## tetragonal Mg2ZrIn4Sn (I4/mmm)
r²SCAN results
spectral position of the reflectivity minimum: 740 nm
reflectance R(λ_dip): 68 %